{"compound": "MgYScAu2", "space_group": "I-4m2", "method": "SevenNet-0 (machine-learned potential)", "elastic constant C11 [GPa]": 54.72, "elastic constant C12 [GPa]": 72.95, "elastic constant C13 [GPa]": 61.04, "elastic constant C33 [GPa]": 101.0, "elastic constant C44 [GPa]": -2.07}
{"compound": "Cs3NbSeTe3", "space_group": "R3m, No. 160", "method": "PET-OMat-S (machine-learned potential)", "elastic constant C11 [GPa]": 12.47, "elastic constant C12 [GPa]": 7.17, "elastic constant C13 [GPa]": 7.19, "elastic constant C33 [GPa]": 17.36, "elastic constant C44 [GPa]": 4.21}
{"compound": "Na2YGaS4", "space_group": "I-4, No. 82", "method": "PET-OMAD-S (machine-learned potential)", "remark": "doubtful: it relaxed to a cell whose proportions differ from the given one's by over 8%", "elastic constant C11 [GPa]": 62.42, "elastic constant C12 [GPa]": 25.51, "elastic constant C13 [GPa]": 25.15, "elastic constant C33 [GPa]": 17.09, "elastic constant C44 [GPa]": 8.70}
{"compound": "Ba2LaTaS6", "space_group": "R-3, No. 148", "method": "DFT-HSE06", "remark": "doubtful: the cell is unstable against strain in DFT", "elastic constant C11 [GPa]": 101.5, "elastic constant C12 [GPa]": 57.87, "elastic constant C13 [GPa]": 39.58, "elastic constant C33 [GPa]": 83.56, "elastic constant C44 [GPa]": 8.90}
{"compound": "CdIn5", "space_group": "P4/mmm", "method": "PET-OMAD-S (machine-learned potential)", "elastic constant C11 [GPa]": 54.04, "elastic constant C12 [GPa]": 29.52, "elastic constant C13 [GPa]": 40.12, "elastic constant C33 [GPa]": 44.68, "elastic constant C44 [GPa]": 10.44}
{"compound": "MgSe", "space_group": "P42/mnm", "method": "DFT-PBEsol", "elastic constant C11 [GPa]": 39.56, "elastic constant C12 [GPa]": 42.71, "elastic constant C13 [GPa]": 39.52, "elastic constant C33 [GPa]": 77.03, "elastic constant C44 [GPa]": 12.48}
{"compound": "AuTaF6", "space_group": "P42/mcm, No. 132", "method": "DFT-PBEsol", "remark": "doubtful: the cell is unstable against strain in DFT", "elastic constant C11 [GPa]": 49.60, "elastic constant C12 [GPa]": 39.45, "elastic constant C13 [GPa]": 31.93, "elastic constant C33 [GPa]": 48.71, "elastic constant C44 [GPa]": -7.82}
{"compound": "Sr2GaNbO6", "space_group": "I4/m, No. 87", "method": "DFT-PBEsol", "remark": "doubtful: the cell is unstable against strain in DFT", "elastic constant C11 [GPa]": 287.8, "elastic constant C12 [GPa]": 88.65, "elastic constant C13 [GPa]": 124.8, "elastic constant C33 [GPa]": 293.8, "elastic constant C44 [GPa]": -59.09}
{"compound": "MoRhPt2Al4", "space_group": "P4mm, No. 99", "method": "DFT-PBEsol", "remark": "doubtful: the cell is unstable against strain in DFT", "elastic constant C11 [GPa]": 180.5, "elastic constant C12 [GPa]": 248.1, "elastic constant C13 [GPa]": 165.2, "elastic constant C33 [GPa]": 269.1, "elastic constant C44 [GPa]": 106.4}
{"compound": "Ti3Mo2Al", "space_group": "P4/mmm, No. 123", "method": "PET-OMat-S (machine-learned potential)", "elastic constant C11 [GPa]": 194.3, "elastic constant C12 [GPa]": 122.1, "elastic constant C13 [GPa]": 102.4, "elastic constant C33 [GPa]": 187.8, "elastic constant C44 [GPa]": -0.82}
{"compound": "Hf3GeSn2", "space_group": "P3m1, No. 156", "method": "DFT-PBEsol", "remark": "doubtful: the cell is unstable against strain in DFT", "elastic constant C11 [GPa]": 68.11, "elastic constant C12 [GPa]": 68.27, "elastic constant C13 [GPa]": 86.73, "elastic constant C33 [GPa]": 169.4, "elastic constant C44 [GPa]": -501.1}
{"compound": "KNS3", "space_group": "R3m, No. 160", "method": "DFT-PBEsol", "elastic constant C11 [GPa]": 32.33, "elastic constant C12 [GPa]": 14.45, "elastic constant C13 [GPa]": 2.11, "elastic constant C33 [GPa]": 17.85, "elastic constant C44 [GPa]": -3.67}
{"compound": "L12 VPd3", "method": "DFT-HSE06", "remark": "doubtful", "elastic constant C11 [GPa]": 103.3, "elastic constant C12 [GPa]": 126.1, "elastic constant C44 [GPa]": 84.69}
{"compound": "Hf2CuRh", "space_group": "P4/mmm, No. 123", "method": "PET-OMat-S (machine-learned potential)", "elastic constant C11 [GPa]": 140.4, "elastic constant C12 [GPa]": 173.6, "elastic constant C13 [GPa]": 129.8, "elastic constant C33 [GPa]": 167.5, "elastic constant C44 [GPa]": 43.93}
{"compound": "Ta2AuSi", "space_group": "P4/mmm, No. 123", "method": "DFT-PBEsol", "remark": "doubtful: the cell is unstable against strain in DFT", "elastic constant C11 [GPa]": 307.6, "elastic constant C12 [GPa]": 159.7, "elastic constant C13 [GPa]": 164.5, "elastic constant C33 [GPa]": 316.9, "elastic constant C44 [GPa]": 104.1}
{"compound": "AgGa2Ge", "space_group": "P4/mmm, No. 123", "method": "DFT-HSE06", "elastic constant C11 [GPa]": 62.78, "elastic constant C12 [GPa]": 77.25, "elastic constant C13 [GPa]": 65.90, "elastic constant C33 [GPa]": 77.07, "elastic constant C44 [GPa]": 4.70}